First-principles data

r2SCAN gives an O atom (bonded to 3 In and 1 Ga; 3.35 Å from the defect) at an O vacancy (charge +2; the missing O was bonded to 3 In; nearest metals In at 2.3 Å, In at 2.6 Å, In at 2.7 Å, Ga at 2.8 Å and Ga at 3.1 Å) in a-InGaZnO4 (cooling rate 3 K/ps) (remark: such values missed their lab check; a learned potential made the glass) a C_Q(¹⁷O) of 4.05 MHz and an EFG tensor asymmetry of 0.37.
r2SCAN + T-matrix and Boltzmann transport predicts that a titanium-for-indium substitution (Ti(In)) in InAs (q = +1, defect density 1×10²⁰ cm⁻³, without phonon-carrier scattering) (remark: this method missed its lab check on dopants that give free carriers; the host's gap nearly or wholly closes in this functional) has a mean phonon-defect scattering rate at 0.5 THz (mass perturbation only) of 0.021 ns⁻¹, a mean phonon-defect scattering rate at 1 THz (mass perturbation only) of 0.48 ns⁻¹, a mean phonon-defect scattering rate at 1.5 THz (mass perturbation only) of 5.9 ns⁻¹ and a mean phonon-defect scattering rate at 2 THz (mass perturbation only) of 25 ns⁻¹.
harmonic transition-state theory on optB88-vdW//rev-vdW-DF2 predicts that CHCOH* → CCOH* + H* on Ir(211) (remark: the same calculation in rev-vdW-DF2 missed its lab check on barriers) has a log10(kf/s⁻¹) at 200 °C of 7.2, a log10(kf/s⁻¹) at 300 °C of 8.3, a log10(kf/s⁻¹) at 400 °C of 9.1, a lg(k_rev/s⁻¹) at 300 °C, site-normalised, unit coverages of 5.8 and a log10 of the fraction of gas-phase collisions with the surface that lead to reaction at 300 °C of 0.0.
rev-vdW-DF2 gives the reaction Ru(dmbd)* → Ru* + dmbd* on Ru(10-15) (dmbd: 2,3-dimethylbutadiene) a d(Ru–C) at the transition state for the bond being cleaved of 2.27 Å, a modulus of the imaginary harmonic frequency of the transition structure on a rigid slab of 81 cm⁻¹, a q_ads(TS), net Bader charge of -0.33 e and a ZPE correction to the forward barrier of 0.00 eV.
r2SCAN+rVV10 gives monolayer WSe2 with an adsorbed Ti_4 cluster (minimum-energy configuration found, non-reacted with the surface) (remark: this method missed its lab check) a −E_form per atom of the adsorbed cluster, relative to isolated adatoms (positive = stable) of 1.21 eV, an E_f/atom, referenced to the bulk metal of 2.12 eV, an average binding energy per atom of the supported cluster, free-atom reference (positive = bound) of 2.75 eV and a reaction energy for dissociation into adsorbed fragments of 2 and 2 atoms of 3.04 eV.
HSE06 on r2SCAN+rVV10 geometries gives magnesium- and silicon-codoped wurtzite AlN, with 25% and 25% of cation sites occupied, respectively (zero stress, single Al24Mg12Si12N48 SQS, lowest-energy unconstrained switching path found, 48 f.u. reversed) a calculated band gap (at the transition state) of 3.7 eV.
rev-vdW-DF2 on r2SCAN+rVV10 geometries gives the reaction Si-H + H2 → Si-H + H2 of one molecule with one Si-H bond in a-Si:H (10% H, H12Si108 cell) (at one 1.49 Å bond picked for a low transition state, with the attacked Si bonded to 2 H and 2 Si, and the leaving H to 1 Si) (remark: the same calculation in r2SCAN+rVV10 missed its lab check on reaction energies; a learned potential made the glass; some cells of the glass have a lower form; an exchange, so it measures only a rearrangement of the glass) an energy of reaction (referenced to the free gas and pristine glass, with the byproduct desorbed to the gas phase, negative when favorable) of 0.00 eV.
RPBE-D3//r2SCAN+rVV10 gives C2H6 adsorbed on hydroxylated bixbyite Y2O3(111), with 3.1 bridging OH per nm² (coverage 0.52 per nm², intact) (remark: not checked against measurements) an Ead (negative values indicate attraction to the surface) of -0.39 eV.
r2SCAN+rVV10 gives the reaction Si-O + H2O → Si-OH + H-O of one molecule with one Si-O bond in amorphous La2Si2O7 (at one 1.59 Å bond picked for a low transition state, with the attacked Si bonded to 4 O, and the leaving O to 1 Si and 2 La at angles of 105° and 141° to the bond, in the product) (remark: a learned potential made the glass; other bonds change too; the attacked bond doesn't fully break) a Si–O distance (attacked atom to leaving atom) of 1.72 Å, a Si···O separation of the attacked centre and the guest molecule's O of 1.83 Å, a distance between the attacking molecule's oxygen and the transferring hydrogen of 3.36 Å and a distance between the leaving-group oxygen and the transferring hydrogen of 0.97 Å.
PBEsol + Boltzmann transport gives C40 TaSi2 (P6222) (remark: the same calculation in r2SCAN missed its lab check) an a-axis phonon-limited resistivity at 295 K of 39.9 μΩ cm, an electron-phonon resistivity at 295 K along [001] of 22.2 μΩ cm and an orientationally averaged phonon-limited resistivity at 295 K of 31.6 μΩ cm.
r2SCAN+rVV10//rev-vdW-DF2 predicts that PtCl2(CO)* decomposition to PtCl2* + CO* on an Si-terminated PtSi(011) slab with axes labelled so that b < a < c (remark: this method puts whole depositions too far uphill) has a reaction energy E_rxn, non-interacting separate adsorbates of 0.37 eV.
ωB97X-D3(BJ) predicts that gaseous CI⁻ (triplet, anion of: iodomethylidyne radical) has a C Hirshfeld charge of -0.56 e, an I Hirshfeld charge of -0.44 e, a Hirshfeld spin density on C of 1.79 and a Hirshfeld spin density on I of 0.20.